DFT results

## tetragonal Ta4N5 in #87
DFT (r2SCAN) results
bulk modulus from uniform scaling of the cell at fixed fractional coordinates: 336 GPa